Calculated properties

compound, symmetry, case, theory, remark, result
gaseous MgF(NH2), -, name: amidofluoromagnesium, binary-encounter-Bethe (BEB) theory on Hartree-Fock orbitals with an ωB97M-V threshold, not checked against measurements, total electron ionization cross section at 70 eV 5.98 Å²; total electron ionization cross section at 100 eV 5.94 Å²; total electron ionization cross section at 200 eV 4.90 Å²; total electron ionization cross section at 500 eV 2.98 Å²; total electron ionization cross section at 1000 eV 1.83 Å²
amorphous Ta2O5 with 4.7 OH per nm², -, "band of the O-H stretch of OH bonded to two Ta (the higher in wavenumber of 2 such; one mode per cell), 1.3 nm² cell", rev-vdW-DF2, "such values missed their lab check in r2SCAN+rVV10; one small patch, and a learned potential made the glass", harmonic frequency ω 3684 1/cm
a-InGaZnO (In:Ga:Zn = 3:1:1), -, "O atom (of a hydroxyl; neighbours In at 2.20 Å (which has 6 O), In at 2.24 Å (6 O); H at 0.970 Å; 0.97 Å from the defect) at interstitial H (charge -1; as a hydroxyl; nearest metals In at 2.6 Å, In at 2.6 Å, In at 3.2 Å, Ga at 3.3 Å and Zn at 3.7 Å)", r²SCAN ΔSCF, "a learned potential made the glass; metals trap two of the electrons, and in HSE06 such forms are almost never as stable as charge +1; without the cell's charged background, about 0.2 eV higher per unit of positive charge", ΔBE(O 1s) relative to the O mean in the defect-free film 1.49 eV
a-InGaZnO (In:Ga:Zn = 10:1:1), -, "O atom (bonded to 3 In at 2.07 to 2.19 Å), quenched, defect-free, sample ID 2", HSE06 on r²SCAN geometries, such values missed their lab check; a learned potential made the glass, ¹⁷O NMR quadrupolar coupling parameter C_Q 3.45 MHz
m-hafnium dioxide, -, "Cd replacing Hf, charge state -2", r2SCAN meta-GGA, -, "Bader charge of one O atom 2.2 Å from the defect center (lower value of the 2 types at that distance) -1.32 e; mean Bader charge on the 2 O atoms in the higher-valued of 2 groups at 2.2 Å from the defect centre -1.26 e; Bader charge of one O atom 2.3 Å from the defect center -1.27 e; avg. Bader charge (3 O sites, 2.4 Å from defect center) -1.33 e; Bader charge of one Hf atom 3.3 Å from the defect center 2.63 e; avg. Bader charge (4 Hf sites, 3.4 Å from defect center) 2.65 e"
PtAl, P213, "free-standing 1.18 nm diameter [111] nanowire, 64 atoms per repeat, as Al32Pt32, 300 K, current along the wire", PBEsol + non-self-consistent spin-orbit coupling on rescaled r²SCAN geometries, not checked against measurements; the k-mesh may miscount a channel, ballistic conductance 2.75 G₀; ballistic Landauer conductance per cross-sectional area G/A 0.194 ×10¹⁵ S/m²; Sharvin conductance per unit area relative to the bulk value 0.960; conductivity relative to bulk at the same constant relaxation time 0.366
wurtzite ZnO with Li on 8.33% of the cation sites and Sc on 8.33% of the cation sites, -, "stress-free, one quasi-random Zn40Li4Sc4O48 cell, single domain", r2SCAN meta-GGA, not checked against measurements, piezoelectric tensor element e33 1.28 C m⁻²; piezoelectric tensor element e31 -0.66 C m⁻²; piezoelectric tensor element e15 -0.43 C m⁻²; effective e31 of a clamped film -1.45 C m⁻²
Σ61 (954)[-111] symmetric tilt grain boundary in bcc Ta, -, -, GGA-PBEsol, not checked against measurements; may depend on the cell's size, work of separation into two free surfaces 5.02 J m⁻²
α-cristobalite SiO2(101) with 4.9 single silanols per nm², -, "surface O atom (bonded to H and Si, and to Mo of the adsorbate; donating an H bond to O; 0.2 Å below the adsorbate-free surface's top heavy atom) beside the adsorbed product of the step O-MoCl4* + iPrOH → O-MoCl3(OiPr)* + HCl (earlier: MoCl5 binds at O-H and loses Cl as HCl), coverage 0.61 per nm²", r²SCAN on r²SCAN+rVV10 geometries, the product may have lower forms, "net Bader charge of the oxygen atom in the ground state -1.48 e; Bader charge on O in the core-hole state, including the charge of the hole -0.93 e"
GeCl4 adsorbed on bare Rh(111), -, "coverage 1.01 per nm², reacted: split into Ge (on Rh) and 4 × Cl (on Rh), 4 Ge-Cl bonds opened", rev-vdW-DF2, the same calculation in r2SCAN+rVV10 missed its lab check, E_ads for reactive adsorption from the gas phase (negative if exothermic) -4.90 eV
Si segregant at the coincidence interface between Rh(111) and β-Si3N4(0001), -, "lowest-energy site, one solute atom per 1.56 nm², 25:3 surface unit cell match, twist angle 30°, Si3N4 strain 2% and 2%", r2SCAN meta-GGA, "an idealized interface, with no sites tried inside the Si3N4", smallest Si-Rh spacing around the Si solute 2.40 Å; q_Bader of the Si solute 1.02 e; V_Voronoi of the Si solute 14.0 Å^3
nickel monoaluminide (NiAl), "Pm-3m, no. 221", "Mg diffusion by exchange with a vacancy, on the Ni sublattice, in a pair with one Ni vacancy", r2SCAN meta-GGA, -, local magnetic moment on Mg in the transition state 0.0 μ_B; relaxation volume at the saddle point 12.4 Å^3; minimum Mg-Al distance at the transition state 2.59 Å; minimum Mg-Ni distance at the transition state 2.80 Å
aluminum arsenide (AlAs), "F-43m, no. 216", "1/6[11-2](111) slip, glide-set slip next to an existing ISF, twinning path", PBEsol on r²SCAN geometries, not checked against measurements, "unstable stacking fault energy γ_usf relative to the perfect crystal, relaxed only along the fault normal 1306 mJ/m²; generalized stacking fault energy (GSFE) at the end of the slip path, referenced to the perfect crystal, relaxed only normal to the fault plane 14.2 mJ/m²"
a-InGaZnO (In:Ga:Zn = 1:1:2), -, "O atom (bonded to 1 In, 1 Ga and 2 Zn; to 1 In, 2 Ga and 1 Zn without the defect; 3.96 Å from the defect) at interstitial H (charge -1; as a hydroxyl; nearest metals Zn at 2.4 Å, Zn at 2.5 Å, In at 2.7 Å, Zn at 2.8 Å and Zn at 3.3 Å)", r2SCAN meta-GGA, "not checked against measurements; a learned potential made the glass; metals trap two of the electrons, and in HSE06 such forms are almost never as stable as charge +1; includes a lasting rearrangement of the glass; without the cell's charged background, about 0.2 eV higher per unit of positive charge; with the core hole its sign may differ", "initial-state O 1s binding energy relative to the average for oxygen in the defect-free film 0.04 eV; initial-state contribution to the O 1s binding energy shift, referenced to the same atom with no defect present 0.00 eV"
"Al2O3(0001) (α phase, clean surface)", -, "F atom (bonded to C, and to Al of the surface) of intact adsorbed CF4, surface coverage 0.73 nm⁻²", r²SCAN on r²SCAN+rVV10 geometries, -, "net Bader charge of the fluorine atom in the ground state -0.69 e; Bader charge on F in the core-hole state, including the charge of the hole 0.03 e; Bader electron gain ΔN of the adsorbate in response to core ionization (overestimates the transferred charge) 0.08"
"gadolinium–titanium co-doped tetragonal ZrO2 (P42/nmc), on 12.5% and 6.25% of cation sites respectively, with 3.12% of O sites vacant as compensation", -, "stress-free, Zr26Gd4Ti2O62 SQS supercell, one configuration", r²SCAN+rVV10, -, mean net Bader charge of Gd 2.22 e; mean net Bader charge of Zr 2.69 e; mean net Bader charge of Ti 2.33 e; mean net Bader charge of O -1.35 e